r2SCAN+rVV10 gives NaVN2 (C2/c) a calculated band gap Eg of 1.30 eV.